Relaxed structures from a DFT study of interstitial B at the C core of the Frank partial of vacancy type in SiC (P63mc)

They can include metastable forms and reference structures, such as a clean host or a free molecule. Learned potentials proposed many of the starting structures, and made any amorphous part.

The defect in the dipole's cell (BC360Si360, net moment 1 μB), relaxed in r2SCAN:
721
Lattice="15.9459 -19.0004 0.0069 16.0182 19.0004 0.1043 0 0 12.3107" pbc="T T T"
Si 17.7 -13.541 0.027
C 17.712 -11.624 0.039
C 15.939 -9.072 0.034
Si 21.261 -10.864 0.061
C 21.255 -8.98 0.061
Si 19.476 -8.423 0.054
Si 24.801 -8.035 0.065
C 19.488 -6.538 0.067
Si 15.991 -5.93 0.054
Si 21.242 -5.858 0.073
C 16.046 -4.062 0.079
C 21.26 -3.993 0.088
Si 17.806 -3.435 0.092
Si 12.566 -3.348 0.067
C 17.887 -1.563 0.126
C 12.7 -1.519 0.145
Si 16.148 -0.937 0.123
Si 21.364 -0.911 0.139
C 16.128 0.928 0.147
Si 14.39 1.544 0.142
Si 5.379 2.94 0.052
C 8.965 2.925 0.052
C 14.287 3.405 0.119
C 19.486 3.421 0.136
Si 10.728 3.762 0.1
Si 21.242 3.988 0.136
Si 16.026 4.054 0.122
C 5.37 4.9 0.053
C 10.682 5.614 0.09
Si 7.109 5.76 0.07
C 21.269 5.847 0.101
C 16.004 5.928 0.104
Si 12.453 6.376 0.096
Si 17.765 6.569 0.103
C 7.123 7.666 0.067
C 12.467 8.254 0.084
C 17.765 8.462 0.085
Si 10.658 8.683 0.077
Si 15.99 9.078 0.084
C 10.665 10.565 0.064
Si 10.976 -0.889 0.189
C 10.996 0.904 0.197
Si 19.537 1.551 0.197
C 21.273 0.917 0.286
C 7.926 0.091 0.911
C 8.029 -3.418 1.396
C 25.258 0.462 1.352
C 16.772 -16.743 1.524
C 13.225 -14.039 1.522
Si 15.022 -13.484 1.542
C 9.728 -11.11 1.52
Si 13.284 -10.829 1.544
C 7.947 -8.41 1.495
Si 11.522 -8.167 1.531
C 11.538 -6.29 1.534
C 6.169 -5.701 1.491
Si 7.99 -5.295 1.456
C 2.648 -2.892 1.482
Si 4.492 -2.31 1.483
Si 24.232 -1.102 1.539
C 4.533 -0.335 1.517
Si 0.788 0.332 1.492
Si 27.181 0.53 1.496
Si 2.649 2.896 1.546
C 18.606 -14.182 1.566
Si 20.391 -13.482 1.59
C 15.039 -11.568 1.558
C 20.394 -11.561 1.593
Si 18.602 -10.98 1.581
C 18.6 -9.084 1.588
C 13.272 -8.94 1.552
C 23.927 -8.739 1.604
Si 16.832 -8.452 1.578
Si 22.122 -8.293 1.602
C 16.852 -6.565 1.592
C 22.124 -6.428 1.609
Si 18.617 -5.931 1.606
Si 13.354 -5.846 1.569
Si 23.871 -5.705 1.601
C 18.656 -4.06 1.627
C 13.421 -3.999 1.598
C 23.85 -3.886 1.597
Si 15.2 -3.423 1.619
Si 20.405 -3.4 1.633
Si 9.856 -3.095 1.576
Si 25.503 -2.974 1.595
C 29.114 -2.932 1.58
C 30.891 -0.302 1.577
C 27.358 2.519 1.58
Si 29.178 3.027 1.603
Si 8.028 3.311 1.627
C 11.665 3.318 1.649
Si 23.87 3.796 1.578
C 8.022 5.223 1.618
C 23.926 5.641 1.591
C 13.365 5.838 1.638
C 18.634 5.93 1.646
Si 25.748 5.995 1.609
Si 9.77 6.1 1.629
Si 15.12 6.534 1.64
Si 20.409 6.504 1.637
C 9.795 7.984 1.618
Si 7.98 8.384 1.606
C 15.121 8.421 1.626
C 20.414 8.386 1.619
Si 23.991 8.707 1.607
Si 13.328 8.941 1.621
Si 18.653 9.073 1.621
C 13.321 10.841 1.607
C 18.642 10.971 1.607
Si 11.513 11.3 1.601
Si 22.202 11.394 1.606
Si 16.861 11.634 1.607
C 11.501 13.215 1.592
C 16.848 13.559 1.594
Si 13.223 14.089 1.588
Si 18.648 14.176 1.595
Si 14.977 16.758 1.579
C 15.303 -1.558 1.657
C 20.499 -1.541 1.671
Si 13.578 -0.925 1.663
Si 18.74 -0.936 1.671
C 13.569 0.92 1.676
C 18.695 0.928 1.724
Si 11.827 1.502 1.692
Si 16.957 1.561 1.691
C 6.291 2.385 1.654
C 16.889 3.437 1.665
C 22.085 3.358 1.68
Si 13.402 3.986 1.653
Si 18.635 4.054 1.67
C 9.976 -1.275 1.77
Si 6.32 0.381 1.794
Si 22.165 1.514 1.865
C 8.661 -0.404 2.124
Si 24.474 1.273 2.835
Si 7.186 -2.725 2.925
C 14.03 -16.69 3.036
Si 8.858 -7.892 3.035
C 8.859 -6.013 3.007
Si 5.303 -4.99 3.031
C 5.334 -3.062 3.018
C 7.403 -0.867 3.033
C 1.716 -0.313 3.031
Si 15.859 -16.09 3.06
C 15.903 -14.166 3.08
Si 17.7 -13.54 3.102
Si 12.375 -13.303 3.061
C 17.713 -11.623 3.115
C 12.382 -11.393 3.079
Si 15.939 -10.965 3.102
Si 21.26 -10.864 3.136
Si 10.637 -10.586 3.063
C 15.939 -9.072 3.111
C 21.255 -8.98 3.137
C 10.61 -8.702 3.066
Si 14.183 -8.373 3.097
Si 19.475 -8.422 3.131
Si 24.801 -8.035 3.143
C 14.209 -6.497 3.11
C 19.487 -6.537 3.144
C 24.805 -6.164 3.14
Si 15.991 -5.931 3.132
Si 21.242 -5.858 3.15
Si 10.685 -5.619 3.077
Si 26.526 -5.266 3.137
C 10.751 -3.767 3.108
Si 12.582 -3.365 3.141
Si 22.997 -3.312 3.134
C 26.497 -3.337 3.132
Si 28.16 -2.333 3.112
C 23.161 -1.416 3.108
C 28.055 -0.27 3.059
Si 3.56 0.332 3.067
Si 29.951 0.357 3.105
C 3.564 2.268 3.092
Si 5.353 3.008 3.15
C 24.69 3.09 3.098
Si 26.536 3.321 3.125
C 5.352 4.94 3.136
C 26.595 5.241 3.147
Si 23.069 6.321 3.14
C 7.123 7.669 3.144
C 23.073 8.192 3.146
C 10.665 10.565 3.142
C 21.302 10.832 3.148
C 15.976 10.982 3.148
Si 14.177 11.553 3.143
Si 19.534 11.574 3.148
C 14.152 13.495 3.13
C 19.52 13.488 3.137
Si 15.935 14.191 3.131
C 15.909 16.121 3.12
Si 17.736 16.759 3.125
C 16.046 -4.061 3.156
C 21.261 -3.993 3.165
Si 17.807 -3.436 3.17
C 17.887 -1.563 3.204
C 12.75 -1.54 3.2
Si 11.054 -0.911 3.23
Si 16.148 -0.938 3.201
Si 21.365 -0.911 3.216
C 11.085 0.887 3.231
C 16.124 0.928 3.226
Si 14.385 1.544 3.218
C 8.977 2.849 3.173
C 14.284 3.405 3.196
C 19.487 3.421 3.214
Si 10.728 3.742 3.188
Si 21.242 3.987 3.214
Si 16.025 4.053 3.2
C 10.68 5.601 3.172
Si 7.107 5.765 3.15
C 21.269 5.847 3.179
C 16.004 5.927 3.182
Si 12.452 6.372 3.175
Si 17.765 6.569 3.182
C 12.466 8.251 3.162
C 17.766 8.462 3.165
Si 10.658 8.683 3.155
Si 21.318 8.945 3.156
Si 15.99 9.077 3.162
Si 9.292 1.014 3.318
Si 19.538 1.551 3.274
C 21.274 0.917 3.363
C 25.258 0.462 4.429
Si 8.002 -5.319 4.537
C 8.052 -3.469 4.452
C 16.761 -16.742 4.601
C 18.6 -14.174 4.644
C 13.226 -14.04 4.599
Si 15.023 -13.485 4.619
C 15.04 -11.569 4.636
C 9.728 -11.112 4.599
Si 13.285 -10.83 4.622
C 13.273 -8.942 4.63
C 7.948 -8.411 4.579
Si 11.523 -8.171 4.612
C 11.542 -6.296 4.619
C 6.173 -5.704 4.569
Si 9.858 -3.063 4.628
C 2.63 -2.894 4.56
Si 4.461 -2.293 4.556
Si 24.232 -1.102 4.616
C 7.499 -0.635 4.593
C 4.433 -0.325 4.617
Si 0.762 0.332 4.564
Si 27.181 0.53 4.573
Si 2.634 2.903 4.623
Si 20.378 -13.458 4.669
C 20.389 -11.546 4.673
Si 18.597 -10.973 4.659
C 18.597 -9.079 4.666
C 23.927 -8.738 4.681
Si 16.83 -8.45 4.656
Si 22.121 -8.293 4.679
C 16.852 -6.564 4.67
C 22.123 -6.427 4.687
Si 18.617 -5.931 4.684
Si 13.356 -5.848 4.651
Si 23.871 -5.705 4.679
C 18.657 -4.06 4.704
C 13.424 -4.001 4.682
C 23.85 -3.886 4.675
Si 15.202 -3.424 4.699
Si 20.405 -3.4 4.71
Si 25.503 -2.974 4.672
C 29.111 -2.933 4.657
C 15.303 -1.56 4.738
C 20.501 -1.541 4.748
Si 13.578 -0.93 4.745
Si 18.743 -0.936 4.747
C 30.877 -0.304 4.65
C 6.282 2.429 4.69
C 27.358 2.518 4.657
Si 29.178 3.026 4.68
Si 8.017 3.319 4.712
C 11.667 3.306 4.732
C 16.89 3.437 4.741
Si 23.87 3.796 4.656
Si 13.401 3.982 4.733
Si 18.636 4.054 4.748
C 8.019 5.227 4.694
C 23.926 5.64 4.669
C 13.364 5.835 4.717
C 18.635 5.929 4.724
Si 25.748 5.994 4.687
Si 9.768 6.098 4.707
Si 15.119 6.533 4.718
Si 20.409 6.504 4.716
C 9.794 7.983 4.695
Si 7.98 8.385 4.683
C 15.121 8.42 4.704
C 20.414 8.385 4.7
Si 23.991 8.706 4.688
Si 13.327 8.939 4.699
Si 18.653 9.073 4.703
C 13.321 10.84 4.684
C 18.642 10.971 4.692
Si 11.513 11.299 4.679
Si 22.201 11.392 4.687
Si 16.86 11.633 4.686
C 11.5 13.215 4.67
C 16.844 13.557 4.675
Si 13.221 14.088 4.666
Si 18.643 14.176 4.673
Si 14.97 16.756 4.656
C 10.046 -1.222 4.769
C 8.882 -0.09 4.838
C 13.57 0.916 4.763
C 18.697 0.928 4.8
Si 11.825 1.487 4.781
Si 16.96 1.561 4.767
C 22.085 3.358 4.758
Si 22.164 1.514 4.943
Si 6.129 0.499 5.107
Si 7.228 -2.558 5.855
Si 24.474 1.273 5.914
C 14.027 -16.691 6.115
Si 15.854 -16.091 6.14
Si 12.376 -13.303 6.14
Si 10.636 -10.585 6.142
C 10.608 -8.701 6.146
Si 8.858 -7.883 6.12
C 8.858 -5.999 6.094
Si 5.33 -4.946 6.101
C 5.368 -2.98 6.074
C 1.655 -0.316 6.11
C 28.052 -0.271 6.137
Si 3.463 0.32 6.138
C 15.901 -14.166 6.159
Si 17.696 -13.537 6.181
C 17.711 -11.62 6.194
C 12.382 -11.392 6.157
Si 15.938 -10.964 6.18
Si 21.257 -10.858 6.216
C 15.939 -9.071 6.189
C 21.254 -8.976 6.216
Si 14.184 -8.373 6.176
Si 19.474 -8.42 6.21
Si 24.801 -8.034 6.22
C 14.211 -6.499 6.189
C 19.487 -6.536 6.222
C 24.805 -6.164 6.217
Si 15.993 -5.931 6.21
Si 21.241 -5.857 6.228
Si 10.683 -5.602 6.151
Si 26.526 -5.266 6.215
C 16.049 -4.062 6.235
C 21.26 -3.993 6.243
C 10.741 -3.74 6.175
Si 12.575 -3.356 6.218
Si 17.809 -3.436 6.247
Si 22.997 -3.312 6.212
C 26.497 -3.338 6.21
Si 28.159 -2.334 6.191
C 23.161 -1.416 6.186
Si 29.946 0.356 6.185
C 3.547 2.271 6.165
Si 5.344 3.04 6.213
C 24.69 3.09 6.176
Si 26.536 3.32 6.203
C 5.343 4.959 6.208
C 26.595 5.24 6.225
C 10.676 5.595 6.248
Si 7.104 5.772 6.226
Si 23.068 6.321 6.219
C 7.121 7.674 6.22
C 12.465 8.249 6.24
C 23.072 8.193 6.226
C 17.765 8.462 6.244
Si 10.658 8.682 6.233
Si 21.319 8.948 6.237
Si 15.989 9.077 6.241
C 10.665 10.564 6.219
C 21.305 10.837 6.229
C 15.975 10.981 6.227
Si 14.176 11.551 6.221
Si 19.543 11.587 6.225
C 14.149 13.493 6.208
C 19.539 13.512 6.213
Si 15.93 14.188 6.21
C 15.897 16.117 6.199
Si 17.716 16.755 6.203
C 17.893 -1.564 6.28
C 12.727 -1.529 6.283
Si 11.019 -0.896 6.308
Si 16.156 -0.938 6.277
Si 21.364 -0.912 6.295
C 11.025 0.897 6.327
C 16.133 0.928 6.301
Si 14.398 1.545 6.294
C 8.957 2.839 6.254
C 14.29 3.405 6.273
C 19.486 3.42 6.292
Si 10.715 3.73 6.265
Si 21.242 3.987 6.292
Si 16.027 4.054 6.277
C 21.269 5.847 6.258
C 16.005 5.928 6.26
Si 12.449 6.368 6.252
Si 17.765 6.569 6.26
C 21.273 0.917 6.442
Si 9.187 0.964 6.368
Si 19.536 1.551 6.353
C 8.03 -3.336 7.503
Si 6.09 0.455 7.486
C 25.258 0.461 7.508
C 6.18 -5.674 7.642
Si 7.992 -5.241 7.596
C 2.628 -2.893 7.631
Si 4.456 -2.274 7.626
C 16.756 -16.743 7.681
C 18.597 -14.174 7.723
C 13.226 -14.04 7.678
Si 15.022 -13.485 7.698
C 15.039 -11.568 7.715
C 9.727 -11.11 7.677
Si 18.597 -10.973 7.738
Si 13.284 -10.828 7.7
C 18.597 -9.079 7.744
C 13.272 -8.939 7.708
C 7.946 -8.404 7.657
Si 16.83 -8.449 7.734
Si 11.522 -8.164 7.688
C 16.852 -6.563 7.749
C 11.54 -6.287 7.692
Si 13.356 -5.845 7.726
Si 9.849 -3.038 7.705
C 29.109 -2.935 7.736
Si 24.232 -1.103 7.694
C 4.353 -0.33 7.676
C 30.868 -0.305 7.735
Si 0.746 0.331 7.653
Si 27.181 0.53 7.652
C 27.358 2.518 7.736
Si 2.63 2.904 7.702
Si 23.871 3.796 7.734
C 23.927 5.641 7.747
C 11.499 13.214 7.748
Si 13.219 14.087 7.744
Si 18.645 14.181 7.749
Si 14.967 16.755 7.736
Si 20.376 -13.459 7.752
C 20.388 -11.546 7.754
C 23.927 -8.736 7.759
Si 22.121 -8.292 7.758
C 22.123 -6.427 7.765
Si 18.616 -5.93 7.763
Si 23.871 -5.705 7.757
C 18.657 -4.059 7.784
C 13.424 -3.998 7.754
C 23.85 -3.886 7.753
Si 15.203 -3.423 7.775
Si 20.405 -3.4 7.789
Si 25.503 -2.974 7.751
C 15.311 -1.559 7.809
C 20.499 -1.541 7.827
Si 13.591 -0.925 7.811
Si 18.74 -0.936 7.828
C 13.58 0.919 7.828
Si 11.839 1.498 7.837
Si 16.957 1.56 7.848
C 6.266 2.429 7.751
Si 29.177 3.025 7.76
Si 8.008 3.321 7.776
C 11.673 3.314 7.802
C 16.89 3.436 7.82
C 22.086 3.358 7.836
Si 13.403 3.985 7.808
Si 18.635 4.054 7.826
C 8.014 5.231 7.769
C 13.366 5.836 7.794
C 18.635 5.929 7.802
Si 25.748 5.995 7.766
Si 9.767 6.097 7.782
Si 15.12 6.534 7.796
Si 20.409 6.505 7.794
C 9.793 7.982 7.772
Si 7.98 8.388 7.759
C 15.12 8.421 7.782
C 20.414 8.387 7.778
Si 23.99 8.71 7.766
Si 13.327 8.938 7.776
Si 18.654 9.078 7.779
C 13.32 10.839 7.762
C 18.644 10.979 7.767
Si 11.512 11.299 7.757
Si 22.208 11.411 7.762
Si 16.861 11.635 7.763
C 16.846 13.558 7.75
C 9.991 -1.207 7.861
C 8.755 -0.12 7.935
C 18.695 0.928 7.88
Si 22.164 1.514 8.021
C 7.326 -0.593 8.414
Si 7.199 -2.476 8.969
Si 24.475 1.273 8.991
C 5.365 -2.974 9.148
C 14.028 -16.691 9.196
Si 15.856 -16.091 9.221
C 15.902 -14.166 9.239
Si 12.375 -13.301 9.217
C 12.381 -11.39 9.234
Si 10.635 -10.58 9.218
C 10.605 -8.692 9.221
Si 8.854 -7.865 9.19
C 8.852 -5.969 9.157
Si 10.682 -5.592 9.223
Si 5.331 -4.933 9.176
C 10.744 -3.734 9.243
C 1.669 -0.314 9.193
C 28.052 -0.271 9.219
Si 3.489 0.327 9.207
C 3.548 2.269 9.241
Si 17.698 -13.539 9.262
C 17.712 -11.622 9.273
Si 15.938 -10.964 9.259
Si 21.256 -10.859 9.296
C 15.939 -9.071 9.267
C 21.253 -8.977 9.295
Si 14.183 -8.37 9.254
Si 19.474 -8.421 9.288
Si 24.801 -8.034 9.298
C 14.208 -6.494 9.268
C 19.487 -6.536 9.3
C 24.804 -6.164 9.296
Si 15.991 -5.929 9.289
Si 21.242 -5.857 9.306
Si 26.526 -5.266 9.293
C 16.045 -4.06 9.314
C 21.261 -3.993 9.321
Si 12.579 -3.351 9.289
Si 17.805 -3.435 9.327
Si 22.997 -3.312 9.29
C 26.497 -3.337 9.288
Si 28.159 -2.334 9.27
C 12.755 -1.529 9.341
C 23.161 -1.416 9.264
Si 29.946 0.356 9.269
C 8.966 2.847 9.314
Si 5.347 3.003 9.273
C 24.69 3.09 9.253
Si 26.536 3.321 9.282
Si 10.723 3.732 9.336
C 5.348 4.94 9.284
C 26.595 5.241 9.303
C 10.679 5.596 9.324
Si 7.098 5.779 9.295
C 21.27 5.847 9.335
C 16.004 5.927 9.338
Si 23.068 6.323 9.296
Si 12.451 6.37 9.329
Si 17.765 6.57 9.337
C 7.119 7.678 9.295
C 12.465 8.25 9.318
C 23.072 8.195 9.302
C 17.765 8.463 9.32
Si 10.658 8.684 9.309
Si 21.32 8.954 9.312
Si 15.989 9.078 9.318
C 10.665 10.565 9.297
C 21.307 10.846 9.302
C 15.976 10.982 9.304
Si 14.176 11.552 9.298
Si 19.545 11.592 9.302
C 14.151 13.494 9.285
C 19.542 13.517 9.289
Si 15.933 14.19 9.287
C 15.903 16.119 9.277
Si 17.726 16.759 9.281
C 17.884 -1.563 9.362
Si 11.064 -0.883 9.355
Si 16.143 -0.938 9.36
Si 21.364 -0.911 9.372
C 11.075 0.91 9.375
C 16.122 0.927 9.384
Si 9.255 0.986 9.374
Si 14.382 1.542 9.375
Si 19.538 1.551 9.43
C 14.285 3.403 9.352
C 19.487 3.421 9.37
Si 21.243 3.988 9.369
Si 16.025 4.053 9.355
C 21.274 0.917 9.519
C 8.04 -3.33 10.582
Si 6.267 0.358 10.586
C 25.258 0.462 10.586
C 7.947 -8.4 10.728
C 6.182 -5.671 10.718
Si 7.995 -5.238 10.673
C 2.643 -2.89 10.712
Si 4.48 -2.285 10.7
C 4.454 -0.328 10.701
Si 0.771 0.331 10.735
Si 27.181 0.53 10.731
C 16.766 -16.744 10.763
C 18.604 -14.18 10.804
C 13.225 -14.039 10.756
Si 15.022 -13.484 10.776
Si 20.388 -13.48 10.83
C 15.038 -11.568 10.792
C 20.393 -11.559 10.834
C 9.727 -11.108 10.753
Si 18.601 -10.979 10.817
Si 13.283 -10.827 10.777
C 18.599 -9.083 10.822
C 13.271 -8.938 10.785
C 23.926 -8.738 10.837
Si 16.832 -8.451 10.812
Si 22.121 -8.293 10.836
Si 11.521 -8.162 10.764
C 16.853 -6.564 10.826
C 22.123 -6.427 10.843
C 11.535 -6.283 10.767
Si 18.617 -5.931 10.84
Si 13.352 -5.84 10.805
Si 23.871 -5.705 10.835
C 13.415 -3.99 10.837
C 23.85 -3.886 10.831
Si 9.867 -3.027 10.771
Si 25.503 -2.974 10.829
C 29.113 -2.933 10.814
Si 24.232 -1.102 10.772
C 30.881 -0.304 10.818
C 8.951 -0.123 10.846
C 6.303 2.373 10.79
C 27.358 2.519 10.814
Si 2.642 2.897 10.78
Si 29.177 3.026 10.838
Si 8.011 3.351 10.821
Si 23.871 3.796 10.811
C 8.011 5.248 10.832
C 23.927 5.641 10.824
Si 25.748 5.997 10.842
C 9.794 7.986 10.848
Si 7.979 8.385 10.838
Si 23.991 8.713 10.84
C 13.321 10.841 10.839
C 18.645 10.978 10.842
Si 11.513 11.3 10.834
Si 22.209 11.413 10.838
Si 16.862 11.636 10.84
C 11.5 13.215 10.826
C 16.85 13.56 10.827
Si 13.221 14.089 10.821
Si 18.65 14.182 10.826
Si 14.974 16.757 10.815
C 18.657 -4.06 10.861
Si 15.197 -3.421 10.856
Si 20.405 -3.4 10.866
C 15.29 -1.557 10.897
C 20.499 -1.541 10.904
C 10.102 -1.201 10.903
Si 13.558 -0.928 10.906
Si 18.741 -0.935 10.904
C 13.559 0.916 10.924
Si 11.813 1.485 10.932
Si 16.958 1.561 10.924
C 11.667 3.307 10.887
C 16.89 3.437 10.897
C 22.086 3.358 10.913
Si 13.401 3.982 10.887
Si 18.635 4.054 10.903
C 13.364 5.835 10.871
C 18.635 5.93 10.879
Si 9.769 6.104 10.854
Si 15.119 6.533 10.873
Si 20.409 6.506 10.87
C 15.12 8.421 10.859
C 20.414 8.388 10.852
Si 13.327 8.941 10.853
Si 18.654 9.078 10.855
C 18.696 0.928 10.956
Si 22.164 1.514 11.098
B 7.653 -0.531 11.711
Si 7.248 -2.601 12.134
Si 24.474 1.274 12.069
C 8.849 -5.982 12.234
C 5.376 -2.998 12.238
C 14.03 -16.69 12.272
Si 15.86 -16.091 12.297
C 15.903 -14.166 12.316
Si 12.375 -13.301 12.295
C 12.381 -11.39 12.312
Si 15.938 -10.965 12.335
Si 10.635 -10.581 12.295
C 10.606 -8.695 12.297
Si 14.183 -8.372 12.329
Si 8.854 -7.874 12.265
C 14.209 -6.496 12.342
Si 10.678 -5.598 12.302
Si 5.329 -4.954 12.259
C 10.732 -3.738 12.327
Si 28.161 -2.333 12.347
C 23.16 -1.416 12.342
C 1.728 -0.315 12.269
C 28.055 -0.271 12.295
Si 3.583 0.327 12.283
Si 29.952 0.357 12.345
Si 9.199 1.103 12.261
C 3.574 2.256 12.32
C 24.69 3.091 12.331
C 24.805 -6.164 12.373
Si 26.526 -5.266 12.371
Si 22.997 -3.312 12.368
C 26.498 -3.337 12.366
Si 26.536 3.321 12.359
C 26.595 5.242 12.38
Si 23.068 6.322 12.372
C 23.072 8.194 12.377
Si 21.319 8.95 12.386
C 21.306 10.84 12.376
C 15.976 10.982 12.38
Si 14.177 11.553 12.376
Si 19.542 11.585 12.379
C 14.153 13.496 12.362
C 19.539 13.509 12.367
Si 15.936 14.192 12.364
C 15.912 16.123 12.354
Si 17.742 16.759 12.359
